DFT results

perovskite cell of 8 BaTiO3 units with co-substitution of 1 Ti by Y and 1 O by F, lowest-energy configuration found, zero stress, space group P1, pseudocubic axes with a ≤ b ≤ c by PBEsol on r2SCAN+rVV10 geometries (remark: not checked against measurements) => mean Born effective charge Z*_bb of F -2.48 e, Born effective charge along c averaged over all F ions -1.32 e